## Ba3B2As4 (space group P212121), at 2 GPa
r2SCAN results
calculated minimum vertical band gap: 1.705 eV